Q: What does r²SCAN give for a Ga atom (bonded to 4 O at 1.82 to 1.90 Å) in low-density amorphous InGaZnO₄ (5.24 g/cm³) (defect-free quenched configuration #4) (remark: such values missed their lab check; a learned potential made the glass; the sign means little, as η is near 1)?
A: The ⁷¹Ga quadrupolar coupling constant C_Q is -9.3 MHz and the asymmetry parameter η of the electric field gradient tensor is 0.90.